{"formula": "CF4 adsorption complex on OH-covered amorphous HfO2, with 6.7 OH groups/nm²", "case": "0.84 intact molecules per nm²", "xc": "r2SCAN+rVV10", "remark": "not checked against measurements; one small patch, and a learned potential made the glass", "binding energy to the surface (negative if bound) [eV]": -0.39}
{"formula": "Cl2 adsorbate on hydroxylated rutile SnO2(110) with surface densities of 4.7 nm⁻² terminal OH and 4.7 nm⁻² bridging OH", "case": "0.78 intact molecules per nm²", "xc": "HSE06-D3//r2SCAN+rVV10", "remark": "not checked against measurements; depends on the slab's thickness", "binding energy to the surface (negative if bound) [eV]": -0.38}
{"formula": "adsorbed CF3 on an unsupported MoS2 monolayer", "case": "0.72 intact molecules per nm²", "xc": "RPBE-D3//r2SCAN+rVV10", "remark": "not checked against measurements", "binding energy to the surface (negative if bound) [eV]": -0.18}
{"formula": "Al(acac)(CH3)2 adsorbed on Ru(10-15)", "case": "acac: acetylacetonate", "xc": "RPBE//rev-vdW-DF2", "remark": "the same calculation in rev-vdW-DF2 missed its lab check; some starts fell apart, so it may be short-lived", "ΔE_ads (negative for stable adsorption) [eV]": -0.27, "formation energy (reference phases: Al(s), CH4(g), H2O(g), H2(g)) [eV]": 5.52}
{"formula": "SiF2 adsorbed on Si-terminated tetragonal MoSi2(112)", "xc": "RPBE//rev-vdW-DF2", "remark": "the same calculation in rev-vdW-DF2 missed its lab check", "ΔE_ads (negative for stable adsorption) [eV]": -1.33, "formation energy referenced to gas-phase HF, SiH4 and H2 [eV]": -2.22}
{"formula": "HfCp(NMe2)3 adsorbed on bare anatase TiO2(101)", "case": "0.52 intact molecules per nm²", "xc": "rev-vdW-DF2//r2SCAN+rVV10", "remark": "not checked against measurements; the gap nearly closes, so it's sensitive to the cell and method", "binding energy to the surface (negative if bound) [eV]": -1.15}
{"formula": "RhF5 adsorbed on Al/Rh-terminated RhAl(110)", "xc": "optB88-vdW//rev-vdW-DF2", "remark": "the same calculation in rev-vdW-DF2 missed its lab check", "ΔE_ads (negative for stable adsorption) [eV]": -7.57, "formation energy with Rh(s), HF(g) and H2(g) as reference states [eV]": -1.30}
{"formula": "pyrrole adsorbed on bare Cu(111)", "case": "coverage 1.14 per nm², intact", "xc": "rev-vdW-DF2", "remark": "the same calculation in r2SCAN+rVV10 missed its lab check", "binding energy to the surface (negative if bound) [eV]": -0.67}